Computed values

r2SCAN gives Ni₂LiSb (Fm3̄m, No. 225) a D_calc of 7.828 g/cm³, an average distance from each atom to its closest neighbor of 2.569 angstrom, an a of 5.933 angstrom and a mean bond length between the Li site and its 8 nearest neighbours of 2.569 angstrom. PBEsol gives Pb₉GdLa₂ (P3̄m1, No. 164) a D_calc of 11.09 g/cm³, an average distance from each atom to its closest neighbor of 3.405 angstrom, an a of 6.873 angstrom, a lattice constant c of 8.417 angstrom, a mean interatomic distance between gadolinium and its 12 nearest neighbouring atoms of 3.417 angstrom and a mean interatomic distance between lanthanum and its 12 nearest neighbouring atoms of 3.447 angstrom. r2SCAN gives Sn₃Zn₂Ba (P6/mmm, No. 191) a D_calc of 6.473 g/cm³, an average distance from each atom to its closest neighbor of 3.023 angstrom, an a of 6.525 angstrom, a lattice constant c of 4.342 angstrom and a mean bond length between the Zn site and its 6 nearest neighbours of 2.874 angstrom. r2SCAN gives AgCuMg₆ (I4/mmm, No. 139) a D_calc of 3.381 g/cm³, an average distance from each atom to its closest neighbor of 2.865 angstrom, an a of 4.654 angstrom, a lattice constant c of 14.39 angstrom and a mean bond length between the Cu site and its 8 nearest neighbours of 2.785 angstrom.